First-principles data

With G0W0 from r²SCAN (with r²SCAN's spin-orbit coupling added), we obtain for PbGa2O4 (space group Ama2) a theoretical G0W0+SOC direct band gap of 5.43 eV and a theoretical energy difference between the lowest direct and fundamental quasiparticle gaps (G₀W₀ including spin–orbit coupling) of 0.03 eV.

With G0W0 from r²SCAN (with r²SCAN's spin-orbit coupling added), we obtain for CsNbSBr4 (space group C2) a theoretical G0W0+SOC direct band gap of 3.53 eV and a theoretical energy difference between the lowest direct and fundamental quasiparticle gaps (G₀W₀ including spin–orbit coupling) of 0.15 eV.

Calculations on Ruddlesden-Popper Ba2ZrO4 (space group I4/mmm) with G0W0 from r²SCAN (with r²SCAN's spin-orbit coupling added) yield a theoretical G0W0+SOC direct band gap of 5.39 eV and a theoretical energy difference between the lowest direct and fundamental quasiparticle gaps (G₀W₀ including spin–orbit coupling) of 0.17 eV.

Calculations on C1 F2 O3 S2 (space group P3_121) with G0W0 from r²SCAN yield a theoretical G0W0+SOC direct band gap of 5.82 eV and a theoretical energy difference between the lowest direct and fundamental quasiparticle gaps (G₀W₀ including spin–orbit coupling) of 0.09 eV.

Calculations on orthorhombic La2Ti2O7 (space group Cmc2_1) with G0W0 from r²SCAN (with r²SCAN's spin-orbit coupling added) yield a theoretical G0W0+SOC direct band gap of 4.94 eV and a theoretical energy difference between the lowest direct and fundamental quasiparticle gaps (G₀W₀ including spin–orbit coupling) of 0.16 eV.

With G0W0 from r²SCAN (with r²SCAN's spin-orbit coupling added), we obtain for Mg1 Te1 (space group F-43m) a theoretical G0W0+SOC direct band gap of 3.93 eV and a theoretical energy difference between the lowest direct and fundamental quasiparticle gaps (G₀W₀ including spin–orbit coupling) of 0.00 eV.

Calculations on Ag1 Al1 Cd1 Te3 (space group Cc) with G0W0 from r²SCAN (with r²SCAN's spin-orbit coupling added) yield a theoretical G0W0+SOC direct band gap of 1.76 eV and a theoretical energy difference between the lowest direct and fundamental quasiparticle gaps (G₀W₀ including spin–orbit coupling) of 0.00 eV.

With G0W0 from r²SCAN (with r²SCAN's spin-orbit coupling added), we obtain for Bi1 O4 Y1 (space group P2/c) a theoretical G0W0+SOC direct band gap of 2.34 eV and a theoretical energy difference between the lowest direct and fundamental quasiparticle gaps (G₀W₀ including spin–orbit coupling) of 0.06 eV.